Calculated properties

| Crystal | Space group | Case | Theory | Remark | Result |
|---|---|---|---|---|---|
| MgO2Zn | P-4m2 | (001) plane strained biaxially by +1% | PET-OMat-S (machine-learned potential) | - | strain energy Es 0.849 meV/atom; avg. in-plane stress (+ = tension) 1.091 GPa |
| O6SbScSr2 | I4/m | (110) plane strained biaxially by +1.6% | r2SCAN meta-GGA | - | strain energy Es 6.915 meV/atom; avg. in-plane stress (+ = tension) 5.155 GPa |
| zinc telluride (ZnTe) | P6_422 | (11-20) plane strained biaxially by -2.4% | BEEF-vdW | - | strain energy Es 9.144 meV/atom; avg. in-plane stress (+ = tension) -2.207 GPa |
| MgZn4SSe4 | I-4m2 | -2% uniaxial strain along [001] | DFT (PBEsol) | - | strain energy Es 1.269 meV/atom; uniaxial stress σ (positive in tension) -0.884 GPa |
| AuSn2 | Pnnm | (010) plane strained biaxially by +4.5% | r2SCAN meta-GGA | doubtful | strain energy Es 9.241 meV/atom |
| Cs2K2P2Zn | R-3m | (11-20) plane strained biaxially by +1.5% | WC | - | strain energy Es 1.805 meV/atom; avg. in-plane stress (+ = tension) 0.498 GPa |
| Cl6KMgP | P312 | (10-10) plane strained biaxially by +2.4% | DFT-LDA | - | strain energy Es 2.855 meV/atom; avg. in-plane stress (+ = tension) 0.703 GPa |
| C2SiZr | P6_3mc | (0001) plane strained biaxially by -1.5% | vdW-DF2 | - | strain energy Es 5.718 meV/atom; avg. in-plane stress (+ = tension) -4.381 GPa |
| NiO2F2 | P-1 | -1.2% uniaxial strain along [010] | rVV10 | - | strain energy Es 0.370 meV/atom; uniaxial stress σ (positive in tension) -0.865 GPa |
| AsGa3InPSb2 | Pmm2 | -3% axial strain in the [001] direction | r²SCAN+D3(BJ)-ATM | - | strain energy Es 4.948 meV/atom; uniaxial stress σ (positive in tension) -1.954 GPa |
| GaIn4P3Sb2 | R3m | (11-20) plane strained biaxially by +0.8% | r2SCAN meta-GGA | - | strain energy Es 1.145 meV/atom; avg. in-plane stress (+ = tension) 0.852 GPa |
| As5In6N | P31m | (10-10) plane strained biaxially by +1% | r²SCAN+D4 | - | strain energy Es 1.853 meV/atom; avg. in-plane stress (+ = tension) 1.202 GPa |
| bct elemental silicon | I4/mmm | +0.75% axial strain in the [001] direction | CHGNet 0.3.0 (machine-learned potential) | - | strain energy Es 0.468 meV/atom; uniaxial stress σ (positive in tension) 0.870 GPa |
| hexagonal-diamond germanium | - | under biaxial strain of +2.4% in the (0001) plane, other dimensions fixed | GFN1-xTB (tight binding) | - | strain energy Es 13.55 meV/atom; avg. in-plane stress (+ = tension) 3.494 GPa |
| AlIn3P4 | R3m | strained +1.5% in shear between [11-20] and [0001] | GFN1-xTB (tight binding) | - | strain energy Es 0.422 meV/atom; tangential stress 0.360 GPa |
| CdLi2S4Sn | I-42m | (001) plane strained biaxially by +1.5% | PBEsol+D3(BJ) | - | strain energy Es 1.438 meV/atom; avg. in-plane stress (+ = tension) 0.724 GPa |
| SrCa3S4 | P4/mmm | +0.75% uniaxial strain along [110] | PET-OMat-S (machine-learned potential) | - | strain energy Es 0.466 meV/atom; uniaxial stress σ (positive in tension) 0.795 GPa |
| AgCuHgGeSe4 | I-4 | -1% biaxial strain in the (100) plane | N12 | - | strain energy Es 0.948 meV/atom; avg. in-plane stress (+ = tension) -0.554 GPa |
| rocksalt magnesium selenide | Fm-3m | (110) plane strained biaxially by +1.5% | r2SCAN meta-GGA | - | strain energy Es 4.031 meV/atom; avg. in-plane stress (+ = tension) 2.101 GPa |
| C2GeSi11 | R3m | -1.6% axial strain in the [0001] direction | SevenNet-0 (machine-learned potential) | - | strain energy Es 1.779 meV/atom; uniaxial stress σ (positive in tension) -2.084 GPa |
| GaIn2Te3 | P-3m1 | (0001) plane strained biaxially by +2% | vdW-DF2 | doubtful | strain energy Es 4.178 meV/atom |
| Pb3S2Se4Sn3 | P-3m1 | uniaxially strained by +2.25% along [1-100], zero transverse strain | r2SCAN meta-GGA | - | strain energy Es 3.860 meV/atom; uniaxial stress σ (positive in tension) 1.953 GPa |
| Mg3Zn2S3Se2 | R3m | -0.75% uniaxial strain along [1-100] | r2SCAN meta-GGA | - | strain energy Es 0.270 meV/atom; uniaxial stress σ (positive in tension) -0.504 GPa |
| carbon (C) | Fd-3m | +2.4% axial strain in the [111] direction | SCC-DFTB (tight binding) | - | strain energy Es 12.94 meV/atom; uniaxial stress σ (positive in tension) 29.64 GPa |
| Al2GaIn2N5 | R3m | -1% axial strain in the [1-100] direction | SevenNet-0 (machine-learned potential) | - | strain energy Es 0.820 meV/atom; uniaxial stress σ (positive in tension) -2.013 GPa |
| Mg5SeTe4 | I-4m2 | (001) plane strained biaxially by -3% | r2SCAN meta-GGA | - | strain energy Es 7.656 meV/atom; avg. in-plane stress (+ = tension) -1.316 GPa |
| CaMnO6Si2 | R-3 | -2% axial strain in the [11-20] direction | rigid-ion Morse (force field) | - | strain energy Es 1.995 meV/atom; uniaxial stress σ (positive in tension) -2.555 GPa |
| Si3Sn | P3m1 | -2% axial strain in the [0001] direction | PET-OMat-S (machine-learned potential) | - | strain energy Es 4.302 meV/atom; uniaxial stress σ (positive in tension) -2.933 GPa |
| AlGaIn2P4 | Cm | (100) plane strained biaxially by -1.2% | DFT (PBEsol) | - | strain energy Es 3.279 meV/atom; avg. in-plane stress (+ = tension) -1.953 GPa |
| InN4ScY2 | Pmm2 | -1.2% axial strain in the [001] direction | MACE-MPA-0+D3(BJ) (machine-learned potential) | - | strain energy Es 1.917 meV/atom; uniaxial stress σ (positive in tension) -3.898 GPa |
| Ag3AuSeTe | R3 | (0001) plane strained biaxially by +1.6% | PET-MAD-S 1.6 (machine-learned potential) | - | strain energy Es 2.577 meV/atom; avg. in-plane stress (+ = tension) 1.062 GPa |
| Hg4Se3S | Amm2 | -1.5% uniaxial strain along [010] | r2SCAN meta-GGA | - | strain energy Es 0.743 meV/atom; uniaxial stress σ (positive in tension) -0.520 GPa |